gas-phase reaction Si(allyl)Me3 → SiMe3 + allyl by a collision-limit estimate on r²SCAN-D4//PBE0-D3(BJ) (remark: not checked against measurements) -> log10 of the upper-bound first-order rate constant (s⁻¹) in the high-pressure limit at 200 °C -12.5, log10 of the upper-bound first-order rate constant (s⁻¹) in the high-pressure limit at 300 °C -7.0, log10 of the upper-bound first-order rate constant (s⁻¹) in the high-pressure limit at 400 °C -3.2
gas-phase reaction Ru(PhEt)(dmbd) → Ru(PhEt) + dmbd, PhEt: ethylbenzene, dmbd: 2,3-dimethylbutadiene by a collision-limit estimate on PBE0-D3(BJ) (remark: not checked against measurements) -> log10 of the upper-bound first-order rate constant (s⁻¹) in the high-pressure limit at 200 °C -18.0, log10 of the upper-bound first-order rate constant (s⁻¹) in the high-pressure limit at 300 °C -11.2, log10 of the upper-bound first-order rate constant (s⁻¹) in the high-pressure limit at 400 °C -6.5
the gas-phase reaction Ru(dmae)3 → Ru(dmae)2 + dmae, dmae: 2-dimethylaminoethoxo by a collision-limit estimate on r²SCAN-D4//PBE0-D3(BJ) (remark: not checked against measurements; a ground state's spin is unsure) -> log10 of the upper-bound first-order rate constant (s⁻¹) in the high-pressure limit at 200 °C -4.5, log10 of the upper-bound first-order rate constant (s⁻¹) in the high-pressure limit at 300 °C 0.1, log10 of the upper-bound first-order rate constant (s⁻¹) in the high-pressure limit at 400 °C 3.4
gas-phase reaction [SrI2]2 → 2 SrI2 by a collision-limit estimate on CCSD(T)//PBE0-D3(BJ) (remark: not checked against measurements) -> log10 of the upper-bound first-order rate constant (s⁻¹) in the high-pressure limit at 200 °C -5.6, log10 of the upper-bound first-order rate constant (s⁻¹) in the high-pressure limit at 300 °C -1.3, log10 of the upper-bound first-order rate constant (s⁻¹) in the high-pressure limit at 400 °C 1.7